Computed values

CaMgTe2 (R-3m, #166) | r²SCAN | unit-cell parameter a 4.356 Å | c-axis length 21.43 Å | ρ_calc 4.521 g/cm³ | mean distance to the closest neighbouring atom 3.045 Å | d_min(Te–first shell) 3.004 Å | longest Te–neighbour distance in the first coordination sphere 3.170 Å
Pb5SeTe4 (C2/m), +1% biaxial strain in the (010) plane | GGA-PBEsol (remark: doubtful) | average ε∞ 28.32 | directionally averaged long-wavelength refractive index 5.322
ordered HgSe0.6Te0.4 (C2/m, #12) | HSE06 | calculated band gap Eg 0.00 eV
half-Heusler TiIrSb (F-43m, #216) | r²SCAN | unit-cell parameter a 6.140 Å | ρ_calc 10.38 g/cm³ | mean distance to the closest neighbouring atom 2.659 Å | mean separation ⟨d⟩ between iridium and its 8 closest neighbors 2.659 Å
A15 V3Au | r²SCAN | unit-cell parameter a 4.840 Å | ρ_calc 10.25 g/cm³ | mean distance to the closest neighbouring atom 2.491 Å | d_min(V–first shell) 2.420 Å | longest V–neighbour distance in the first coordination sphere 2.964 Å [experiment: a = 4.876 Å (A15)]
Si3Te4 (R-3m, #166) | rVV10 (remark: doubtful) | near-Fermi-level density of states (DOS, window half-width ≈ 0.2 eV) 0.495 states/eV per atom
Mg4S2SeTe (Cm, #8) | AM05 | calculated direct gap Eg,dir 2.014 eV
HfRhCuSi2 (I-4m2, #119) | MACE-MPA-0 (machine-learned potential) | VRH shear modulus G 65.71 GPa | Hill-averaged Young's modulus 174.6 GPa | C11 218.8 GPa | C12 129.8 GPa | C13 140.1 GPa | C33 287.8 GPa